DFT results

Q: What does r2SCAN give for a neutral Rh-site vacancy in AuHf4Rh [P4/mmm] (24-atom cell)?
A: The DOS within ~0.4 eV of EF is 0.575 states/eV per atom.

Q: What does HSE06 give for B substituting for N (site 2 of 2) in Hf7TiC6N2 [Cm] (1 in 4)?
A: The DOS within ~0.4 eV of EF is 0.114 states/eV per atom.

Q: What does r2SCAN give for a neutral B interstitial in BaSi6 [Cmcm] (28-atom cell)?
A: The DOS within ~0.4 eV of EF is 0.303 states/eV per atom.

Task: estimate the HSE06 result for CoGeO6Tl2 [R3].
Answer: DOS within ~0.4 eV of EF 0.018 states/eV per atom and largest atomic spin magnetic moment 2.690 Bohr magnetons

Q: What does MVS give for the neutral O self-interstitial in Ba6N6OOs2 [R-3] (30-atom cell) (remark: doubtful)?
A: The DOS within ~0.4 eV of EF is 0.359 states/eV per atom, the spin polarization around the Fermi energy is 7.74 %, the total spin moment per cell is 1.289 Bohr magnetons and the largest atomic spin magnetic moment is 0.730 Bohr magnetons.

Q: What does HSE06 give for a neutral Sn vacancy (6-fold site) in Sn3P4 [R-3m] (28-atom cell)?
A: The DOS within ~0.4 eV of EF is 0.338 states/eV per atom.

Q: What does PBEsol give for a neutral Co-site vacancy in CoFe3V4 [P4/mmm] (32-atom cell)?
A: The DOS within ~0.4 eV of EF is 1.370 states/eV per atom, the spin polarization around the Fermi energy is 39.21 %, the total spin moment per cell is 12.64 Bohr magnetons and the largest atomic spin magnetic moment is 1.095 Bohr magnetons.

Q: What does r2SCAN give for a P substitutional on As (4-fold site) in As3Ca2Rh4Ti [P-4m2] (1 in 9)?
A: The DOS within ~0.4 eV of EF is 0.571 states/eV per atom.

Task: estimate the PBEsol result for Bi6CaSr [P4/mmm].
Answer: DOS within ~0.4 eV of EF 0.516 states/eV per atom

Q: What does r2SCAN give for a neutral Mn-site vacancy in Al2CMn2Y [P4/mmm] (24-atom cell)?
A: The DOS within ~0.4 eV of EF is 0.472 states/eV per atom, the spin polarization around the Fermi energy is -13.34 %, the total spin moment per cell is 10.53 Bohr magnetons and the largest atomic spin magnetic moment is 2.209 Bohr magnetons.

Task: estimate the PBEsol result for a neutral Ga-site vacancy (13-fold site) in Ga2Ir [P-62m] (27-atom cell).
Answer: DOS within ~0.4 eV of EF 0.336 states/eV per atom

Q: What does PBEsol give for La2Nb2O5S2 [I4/mmm]?
A: The DOS within ~0.4 eV of EF is 0.349 states/eV per atom, the Hill shear modulus is 60.25 GPa, the Young's modulus E in the Hill approximation is 157.9 GPa, the single-crystal elastic constant C11 is 275.3 GPa, the single-crystal elastic constant C12 is 104.0 GPa and the single-crystal elastic constant C13 is 73.95 GPa.